Computed values

1. Pa₂HfSiN₂ [I4₁/amd], temperature: 300: r2SCAN (remark: without scattering by electrons; metallic, and in good metals electrons carry most of the heat; the lattice part leaves out scattering by electrons, so may be too high) direction-averaged phonon thermal conductivity of the isotopically pure crystal at 300 K from the Boltzmann transport equation with r2SCAN 40.96 W/(m·K)